Computed values

crystal & symmetry & theory & r2SCAN band gap before spin-orbit correction [eV] \\
\hline
At1 Ca2 N1 & R-3m, no. 166 & r2SCAN & 2.31 \\